First-principles data

crystal, case, method, remark, result
Sn-doped polar orthorhombic HfO₂ (Pca2₁) with Sn on 3.12% of cation sites, "fully relaxed Hf₃₁SnO₆₄ supercell, one special quasi-random structure", r2SCAN+rVV10, -, "mean static k value at fixed strain 20.9; εaa(0) at fixed strain, a being the long axis 18.6; ε22^S (static) 22.6; ε33^S (static, polar axis c) 21.5"
t-HfO₂:Cr (P42/nmc) with 12.5% Cr on the cation sublattice and 3.12% charge-compensating V_O on the O sublattice, "fully relaxed Hf₂₈Cr₄O₆₂ supercell, one special quasi-random structure", r²SCAN, "the same calculation in r2SCAN+rVV10 missed its lab check; the tetragonal cell is distorted, and is tetragonal only on average", "mean static k value at fixed strain 25.5; minimum principal value of the static relative permittivity tensor at fixed strain 20.7; median principal value of the static relative permittivity tensor, constant strain 27.2; highest principal static relative permittivity at constant strain 28.4"
tetragonal (P42/nmc) Hf0.5Zr0.5O2 with uncompensated vacancies on 1.56% of the O sites, "stress-free, one quasi-random Hf16Zr16O63 cell", r²SCAN, the same calculation in r2SCAN+rVV10 missed its lab check; functionals disagree widely, "mean static k value at fixed strain 78.0; minimum principal value of the static relative permittivity tensor at fixed strain 17.7; median principal value of the static relative permittivity tensor, constant strain 107.2; highest principal static relative permittivity at constant strain 109.2"
polar orthorhombic (Pca21) ZrO2 with N on 3.12% of the anion sites and compensating vacancies on 1.56% of the O sites, "(001) film at 0% biaxial strain, Zr32O61N2 cell", LDA, not checked against measurements, "mean static k value at fixed strain 24.6; εzz^S (static, z along the film normal) 26.4; mean optical dielectric constant 5.59; εaa(0) at fixed strain, a being the long axis 21.4; ε22^S (static) 25.9; ε33^S (static, polar axis c) 26.4"
"vacancy-compensated Sr-doped Pca2₁ Hf₀.₅Zr₀.₅O₂, Sr on 3.12% of cation sites and vacancies on 1.56% of O sites", "(111) epitaxial film, +1% biaxial strain, alloy modeled by one Zr₁₆Hf₁₅SrO₆₃ SQS", r2SCAN+rVV10, not checked against measurements, "mean static k value at fixed strain 24.1; εzz^S (static, z along the film normal) 23.6; mean optical dielectric constant 4.84; εaa(0) at fixed strain, a being the long axis 20.9; ε22^S (static) 25.5; ε33^S (static, polar axis c) 25.9"
CaZrO₃ with the perovskite structure, "epitaxial (110) film, in-plane biaxial strain of +2%, orthorhombic Pnma, pseudocubic a ≤ b, monodomain, 0 K, strain held fixed", r2SCAN+rVV10 with PBEsol's Born charges and ε∞, not checked against measurements, average static dielectric constant 46.1; static dielectric constant εs normal to the film plane 29.9; static dielectric constant along a 29.4; static κ along the b axis 29.4; c-axis static dielectric constant 79.5
tetragonal (P42/nmc) ZrO2 with Sm on 12.5% of the cation sites and compensating vacancies on 3.12% of the O sites, "stress-free, one quasi-random Zr28Sm4O62 cell", r²SCAN, "the same calculation in r2SCAN+rVV10 missed its lab check; the tetragonal cell is distorted, and is tetragonal only on average; the cell is held, and may deform if free", "mean static k value at fixed strain 39.2; minimum principal value of the static relative permittivity tensor at fixed strain 30.1; median principal value of the static relative permittivity tensor, constant strain 36.1; highest principal static relative permittivity at constant strain 51.4"
"monoclinic (P21/c) Hf0.5Zr0.5O2 with Mg on 3.12% of the cation sites, compensating vacancies on 1.56% of the O sites and uncompensated vacancies on 3.12% of the O sites", "stress-free, one quasi-random Zr16Hf15MgO61 cell", PBEsol, not checked against measurements, "mean static k value at fixed strain 19.9; mean optical dielectric constant 5.77; minimum principal value of the static relative permittivity tensor at fixed strain 16.2; median principal value of the static relative permittivity tensor, constant strain 20.3; highest principal static relative permittivity at constant strain 23.0"
anatase TiO2 with 1 In for Ti and 1 Sb for Ti in 8 formula units, "lowest arrangement found, stress-free, space group P1, the ideal anatase cell's axes a ≤ b, single domain at 0 K and fixed strain", PBEsol, "the same calculation in r2SCAN+rVV10 missed its lab check; the cell is polar, so this may be a frozen ferroelectric's response", average static dielectric constant 50.8; static dielectric constant along a 44.9; static κ along the b axis 83.6; c-axis static dielectric constant 23.9
perovskite SrTiO₃ with 2 substitutional Gd_Sr and 1 V_Sr in 4 formula units, "most stable configuration found, fully relaxed, Pm symmetry, pseudocubic a ≤ b ≤ c, clamped single-domain values at 0 K", r2SCAN+rVV10 with PBEsol's Born charges and ε∞, "this method missed its lab check; the cell is polar, so this may be a frozen ferroelectric's response; omits the quantum motion that keeps real SrTiO3 non-polar", average static dielectric constant 59.9; static dielectric constant along a 55.4; static κ along the b axis 35.5; c-axis static dielectric constant 88.9
"Y,Ta-codoped polar orthorhombic ZrO₂ (Pca2₁) with 12.5% Y and 12.5% Ta on the cation sites", "fully relaxed Zr₂₄Y₄Ta₄O₆₄ supercell, one special quasi-random structure", r²SCAN, -, "mean static k value at fixed strain 27.3; εaa(0) at fixed strain, a being the long axis 22.5; ε22^S (static) 29.7; ε33^S (static, polar axis c) 29.7"
tetragonal (P42/nmc) Hf₀.₅Zr₀.₅O₂ doped with 6.25 at.% Ge (cation basis), "in-plane lattice fixed to the polar phase's (111) plane at 0% biaxial strain, most stable orientation of this phase, one Hf₁₅Zr₁₅Ge₂O₆₄ special quasirandom structure", r2SCAN+rVV10, this method missed its lab check, "mean static k value at fixed strain 50.0; out-of-plane static permittivity at fixed strain, fourfold axis about 55° from the film normal 49.3; minimum principal value of the static relative permittivity tensor at fixed strain 18.6; median principal value of the static relative permittivity tensor, constant strain 61.5; highest principal static relative permittivity at constant strain 69.9"
Be-doped monoclinic HfO₂ (P21/c) with Be on 6.25% of cation sites and charge-compensating vacancies on 3.12% of O sites, "fully relaxed Hf₃₀Be₂O₆₂ supercell, one special quasi-random structure", PBEsol, -, "mean static k value at fixed strain 16.9; minimum principal value of the static relative permittivity tensor at fixed strain 14.5; median principal value of the static relative permittivity tensor, constant strain 17.3; highest principal static relative permittivity at constant strain 18.8"
"monoclinic ZrO₂, space group P21/c, with Te substituted on 12.5% of the cation sublattice", "fully relaxed Zr₂₈Te₄O₆₄ supercell, one special quasi-random structure", PBEsol, -, "mean static k value at fixed strain 24.6; minimum principal value of the static relative permittivity tensor at fixed strain 20.7; median principal value of the static relative permittivity tensor, constant strain 25.5; highest principal static relative permittivity at constant strain 27.5"
"vacancy-compensated Mg-doped Pca2₁ Hf₀.₅Zr₀.₅O₂, Mg on 6.25% of cation sites and vacancies on 3.12% of O sites", "(111) epitaxial film, +2% biaxial strain, alloy modeled by one Hf₁₅Zr₁₅Mg₂O₆₂ SQS", LDA, not checked against measurements, "mean static k value at fixed strain 26.3; εzz^S (static, z along the film normal) 26.6; mean optical dielectric constant 5.17; εaa(0) at fixed strain, a being the long axis 21.8; ε22^S (static) 27.0; ε33^S (static, polar axis c) 30.2"
"monoclinic P21/c HfO₂ with Zr replacing 50% of the cations, the Zr filling neighbouring cation planes one after another, normal to the polar phase's c axis", "supercell of Hf₁₆Zr₁₆O₆₄, σij = 0 for all components", HSE06, -, "mean static k value at fixed strain 18.1; minimum principal value of the static relative permittivity tensor at fixed strain 15.2; median principal value of the static relative permittivity tensor, constant strain 18.6; highest principal static relative permittivity at constant strain 20.4"
t-Hf₀.₅Zr₀.₅O₂:La (P42/nmc) with 6.25% La on the cation sublattice and 1.56% charge-compensating V_O on the O sublattice, "in-plane lattice fixed to the polar phase's (111) plane at 0% biaxial strain, most stable orientation of this phase, one Hf₁₅Zr₁₅La₂O₆₃ special quasirandom structure", LDA, "the same calculation in r2SCAN+rVV10 missed its lab check; the tetragonal cell is distorted, and is tetragonal only on average", "mean static k value at fixed strain 37.1; out-of-plane static permittivity at fixed strain, fourfold axis about 55° from the film normal 36.2; minimum principal value of the static relative permittivity tensor at fixed strain 25.1; median principal value of the static relative permittivity tensor, constant strain 42.5; highest principal static relative permittivity at constant strain 43.7"
"Y,Nb-codoped polar orthorhombic HfO₂ (Pca2₁) with 3.12% Y and 3.12% Nb on the cation sites", "fully relaxed Hf₃₀YNbO₆₄ supercell, one special quasi-random structure", PBEsol, -, "mean static k value at fixed strain 22.9; εaa(0) at fixed strain, a being the long axis 20.5; ε22^S (static) 25.3; ε33^S (static, polar axis c) 22.9"
superlattice built from repeated rutile TiO₂/ZrO₂ (001) bilayers, "repeated bilayer of 2 and 2 cation planes, free of stress, I-4 structure, ideal rutile basis ordered so that a ≤ b, constant-strain monodomain values at 0 K", LDA, the same calculation in r2SCAN+rVV10 missed its lab check; undoped rutile TiO2 comes out much too soft, average static dielectric constant 85.2; static dielectric constant perpendicular to the layers 58.9; static dielectric constant along a 98.4; static κ along the b axis 98.4; c-axis static dielectric constant 58.9
yttrium- and gadolinium-doped Pca2_1 HfO₂ with the two dopants on 3.12% and 3.12% of the cation sites respectively and 1.56% of the O sites vacant for charge compensation, "fully relaxed Hf₃₀YGdO₆₃ supercell, one special quasi-random structure", LDA, -, "mean static k value at fixed strain 21.3; εaa(0) at fixed strain, a being the long axis 19.0; ε22^S (static) 23.0; ε33^S (static, polar axis c) 21.9"
tetragonal (P42/nmc) HfO2 with Al on 6.25% of the cation sites and compensating vacancies on 1.56% of the O sites, "clamped to the polar phase's (001) plane at +1% biaxial strain, in its own lowest orientation, one quasi-random Hf30Al2O63 cell", PBEsol, "the same calculation in r2SCAN+rVV10 missed its lab check; the tetragonal cell is distorted, and is tetragonal only on average", "mean static k value at fixed strain 30.8; strain-clamped static relative permittivity normal to the film, fourfold axis perpendicular to the film normal 36.6; minimum principal value of the static relative permittivity tensor at fixed strain 21.4; median principal value of the static relative permittivity tensor, constant strain 34.1; highest principal static relative permittivity at constant strain 36.9"
anatase TiO₂ with 5 Ti replaced by Zr in a supercell of 8 formula units, "one SQS supercell relaxed to zero stress, P2 symmetry, parent anatase axes, a ≤ b, clamped single-domain response at 0 K", LDA, the same calculation in r2SCAN+rVV10 missed its lab check, average static dielectric constant 22.8; static dielectric constant along a 25.4; static κ along the b axis 25.4; c-axis static dielectric constant 17.8
rutile TiO2 with 2 Gd for Ti and 1 O vacancy in 12 formula units, "lowest arrangement found, stress-free, space group P1, the ideal rutile cell's axes a ≤ b, single domain at 0 K and fixed strain", r2SCAN+rVV10 with PBEsol's Born charges and ε∞, "this method missed its lab check; the rutile cell is partly reconstructed; the rutile cell can't hold a distortion that may lower it; the cell is polar, so this may be a frozen ferroelectric's response; undoped rutile TiO2 comes out much too soft", average static dielectric constant 46.1; static dielectric constant along a 32.2; static κ along the b axis 34.9; c-axis static dielectric constant 71.2
"BaTiO₃ (perovskite, 8 f.u. cell, 2 Zr in place of Ti)", "one quasi-random cell, stress-free, space group Cm, pseudocubic axes a ≤ b ≤ c, single domain at 0 K and fixed strain", r2SCAN+rVV10 with PBEsol's Born charges and ε∞, "this method missed its lab check; the cell is polar, so this may be a frozen ferroelectric's response", average static dielectric constant 39.7; static dielectric constant along a 46.6; static κ along the b axis 46.6; c-axis static dielectric constant 25.9
perovskite SrTiO3 with 1 La for Sr and 1 Al for Ti in 4 formula units, "lowest arrangement found, (111) film at -2% biaxial strain, space group P1, pseudocubic axes a ≤ b ≤ c, single domain at 0 K and fixed strain", r2SCAN+rVV10 with PBEsol's Born charges and ε∞, "this method missed its lab check; for one orientation of the dopants; the cell is polar, so this may be a frozen ferroelectric's response; omits the quantum motion that keeps real SrTiO3 non-polar", average static dielectric constant 65.2; static dielectric constant εs normal to the film plane 71.4; static dielectric constant along a 59.4; static κ along the b axis 90.9; c-axis static dielectric constant 45.3
"SrTiO₃ (perovskite, 4 f.u. cell, 3 Ba in place of Sr)", "most stable configuration found, fully relaxed, Pm symmetry, pseudocubic a ≤ b ≤ c, clamped single-domain values at 0 K", r2SCAN+rVV10 with PBEsol's Born charges and ε∞, "this method missed its lab check; a lower form of the perovskite cell exists; functionals disagree over twofold along one direction; the cell is polar, so this may be a frozen ferroelectric's response; omits the quantum motion that keeps real SrTiO3 non-polar", average static dielectric constant 69.6; static dielectric constant along a 78.5; static κ along the b axis 65.1; c-axis static dielectric constant 65.1
anatase modification of TiO₂, "(001) film strained 50% of the way to the lattice of LaNiO3, space group I41/amd, the ideal anatase cell's axes a ≤ b, single domain at 0 K and fixed strain", LDA, the same calculation in r2SCAN+rVV10 missed its lab check, average static dielectric constant 46.3; static dielectric constant εs normal to the film plane 27.4; static dielectric constant along a 55.7; static κ along the b axis 55.7; c-axis static dielectric constant 27.4
t-HfO₂:Gd (P42/nmc) with 6.25% Gd on the cation sublattice and 1.56% charge-compensating V_O on the O sublattice, "in-plane lattice fixed to the polar phase's (111) plane at 0% biaxial strain, most stable orientation of this phase, one Hf₃₀Gd₂O₆₃ special quasirandom structure", r²SCAN, "the same calculation in r2SCAN+rVV10 missed its lab check; the tetragonal cell is distorted, and is tetragonal only on average", "mean static k value at fixed strain 30.3; out-of-plane static permittivity at fixed strain, fourfold axis about 55° from the film normal 28.7; minimum principal value of the static relative permittivity tensor at fixed strain 21.2; median principal value of the static relative permittivity tensor, constant strain 30.4; highest principal static relative permittivity at constant strain 39.3"
perovskite SrTiO3 with 4 La for Sr and 4 Ga for Ti in 8 formula units, "one quasi-random cell, stress-free, space group P1, pseudocubic axes a ≤ b ≤ c, single domain at 0 K and fixed strain", PBEsol, "the same calculation in r2SCAN+rVV10 missed its lab check; the cell is polar, so this may be a frozen ferroelectric's response; omits the quantum motion that keeps real SrTiO3 non-polar", average static dielectric constant 65.1; static dielectric constant along a 69.8; static κ along the b axis 58.1; c-axis static dielectric constant 67.2
monoclinic (P21/c) ZrO2 with Ge on 6.25% of the cation sites, "clamped to the polar phase's (111) plane at +2% biaxial strain, in its own lowest orientation, one quasi-random Zr30Ge2O64 cell", r2SCAN+rVV10, not checked against measurements, "mean static k value at fixed strain 21.1; clamped out-of-plane static dielectric constant, long axis tilted ~55° and 2-fold axis ~55° from the film normal, the normal lying within the obtuse angle 21.6; mean optical dielectric constant 5.00; minimum principal value of the static relative permittivity tensor at fixed strain 17.7; median principal value of the static relative permittivity tensor, constant strain 22.3; highest principal static relative permittivity at constant strain 23.4"
"TiO₂:Mg (rutile, 1 Mg_Ti + 1 V_O in 8 f.u.)", "single-domain epitaxial (001) film at 0 K, biaxial strain of -2%, fixed cell, most stable of the arrangements tested, Cm phase, ideal rutile frame with a ≤ b", r2SCAN+rVV10 with PBEsol's Born charges and ε∞, "this method missed its lab check; the cell is polar, so this may be a frozen ferroelectric's response; undoped rutile TiO2 comes out much too soft", average static dielectric constant 70.2; static dielectric constant εs normal to the film plane 83.7; static dielectric constant along a 63.4; static κ along the b axis 63.4; c-axis static dielectric constant 83.7
"monoclinic Hf₀.₅Zr₀.₅O₂, space group P21/c, with Si substituted on 6.25% of the cation sublattice", "in-plane lattice fixed to the polar phase's (001) plane at -2% biaxial strain, most stable orientation of this phase, one Hf₁₅Zr₁₅Si₂O₆₄ special quasirandom structure", LDA, not checked against measurements; the monoclinic phase is strongly distorted, "mean static k value at fixed strain 18.4; static ε^S33 in the film frame, long axis along the normal and twofold axis in the plane 16.8; mean optical dielectric constant 5.05; minimum principal value of the static relative permittivity tensor at fixed strain 16.3; median principal value of the static relative permittivity tensor, constant strain 17.4; highest principal static relative permittivity at constant strain 21.4"